Computed values

At the HSE06 level, an Al–Li defect pair (AlGa–LiGa) in wurtzite GaN (charge 0, spin 1, about C1 symmetry, nucleus: N with 3 Ga at 1.95 Å and 1 Li at 2.32 Å, with the most spin, mean of 2 alike) shows a nitrogen-14 hyperfine interaction tensor eigenvalue closest to zero of -4.11 MHz, a ¹⁴N principal hyperfine coupling constant (middle by magnitude) of -4.51 MHz, a ¹⁴N hyperfine A-tensor eigenvalue with the largest absolute value of 48.7 MHz and a core spin-polarisation contribution to the ¹⁴N Fermi contact term of -18.0 MHz.
According to HSE06, a C–vacancy defect pair (CB–VB) in h-BN (at the measured lattice, charge -1, spin 1/2, about Cs symmetry, nucleus: N with 2 B at 1.38 to 1.40 Å, 2.52 Å from the atom with the most spin) has a nitrogen-14 hyperfine interaction tensor eigenvalue closest to zero of 74.5 MHz, a ¹⁴N principal hyperfine coupling constant (middle by magnitude) of 77.5 MHz, a ¹⁴N hyperfine A-tensor eigenvalue with the largest absolute value of 140 MHz and a core spin-polarisation contribution to the ¹⁴N Fermi contact term of -20.8 MHz.
According to HSE06, Mg on Al's site next to Zn on Al's site in wurtzite AlN in P63mc (charge -1, spin 1/2, about Cs symmetry, nucleus: N with 2 Al at 1.86 Å, 1 Mg at 2.05 Å and 1 Zn at 2.11 Å, with the most spin) has a nitrogen-14 hyperfine interaction tensor eigenvalue closest to zero of -14.5 MHz, a ¹⁴N principal hyperfine coupling constant (middle by magnitude) of -14.9 MHz, a ¹⁴N hyperfine A-tensor eigenvalue with the largest absolute value of 76.8 MHz and a core spin-polarisation contribution to the ¹⁴N Fermi contact term of -30.3 MHz.